Computed values

monoclinic PdHgCu3 (C2/c) by r2SCAN meta-GGA -> average distance from the Hg site to its 12 nearest neighbors 2.721 Å